| crystal | theory | remark | result |
|---|---|---|---|
| Pt/Co3/Ag1 at −0.8% strain | Quantum ESPRESSO (ultrasoft) | - | electronic work function φ 4.65 eV |
| zinc-doped InP with a dopant concentration of 10^16.72 cm⁻³, grown at 850 °C and anion share 0.48 | HSE (33% exact exchange) defect energies in mass action | an upper limit | log10 of the compensating charge concentration in cm⁻³ 12 |